DFT results

Calculations on CuAgAu3 (#12) with DFT-r2SCAN yield a formation energy from the elements of -0.01 eV per atom.
With DFT-r2SCAN, we obtain for NaPbPdF6 (P42nm) a formation energy from the elements of -2.16 eV per atom.
With DFT-r2SCAN, we obtain for Tl2AgScF6 (#87) a formation energy from the elements of -2.73 eV per atom.
With DFT-r2SCAN, we obtain for MoMn2P (#63) a formation energy from the elements of -0.39 eV per atom.
Calculations on CsBSe2 (#15) with r2SCAN+rVV10 yield a formation energy from the elements of -0.79 eV per atom.
With DFT-r2SCAN, we obtain for BaPtIn4 (Cmcm) a formation energy from the elements of -0.62 eV per atom.
With DFT-r2SCAN, we obtain for Ba4Ag3Au (#25) a formation energy from the elements of -0.39 eV per atom.
With DFT-r2SCAN, we obtain for Li3Mg2NpO6 (#12) a formation energy from the elements of -2.74 eV per atom.
Calculations on Cu2HgGeSe2S2 (C2) with DFT-r2SCAN yield a formation energy from the elements of -0.34 eV per atom.
Calculations on EuSiN2 (#122) with DFT-r2SCAN yield a formation energy from the elements of -1.34 eV per atom.
Calculations on CuCd2InSe4 (Cm) with r2SCAN+rVV10 yield a formation energy from the elements of -0.60 eV per atom.
Calculations on Nb2WMo (#123) with DFT-r2SCAN yield a formation energy from the elements of -0.08 eV per atom.
With r2SCAN+U+rVV10, we obtain for Ca2NiO3Br (#129) a formation energy from the elements of -2.25 eV per atom.
Calculations on CsNaWBr6 (#163) with r2SCAN+U+rVV10 yield a formation energy from the elements of -1.15 eV per atom.
With r2SCAN+rVV10, we obtain for Rb2Pa2PuSe6 (#12) a formation energy from the elements of -1.68 eV per atom.
With DFT-r2SCAN, we obtain for CaRuRhP2 (#119) a formation energy from the elements of -1.04 eV per atom.